Calculated properties

bare W(110) versus amorphous SiO2 with 4.1 OH per nm², initial uptake of tetrakis(ethylmethylamido)hafnium after the inhibitor acetylacetone (enol) (100 Pa; a layer with a one-molecule gap in each cell wherever it stays), precursor at 10 Pa by transition-state theory on rev-vdW-DF2//r2SCAN+rVV10 (no better than guessing on published processes) (remark: this method missed its lab check on sticking probabilities; first steps on ideal surfaces, not a film's selectivity; one patch of a glass that a learned potential made; the slab has a lower form; this approach missed its lab check on selectivity; uptake on SiO2 may be too high; uptake on W(110) is rough) → log10(R_W(110)/R_SiO2) for uptake at 150 °C -7.0, log10(R_W(110)/R_SiO2) for uptake at 250 °C -7.8, log10(R_W(110)/R_SiO2) for uptake at 350 °C -8.3